First-principles data

When interstitial B in V6Ni16Si7 in Fm-3m is calculated with DFT-r2SCAN, the M_tot(host cell + one B atom) − M_tot(host cell) is -0.72 Bohr magnetons.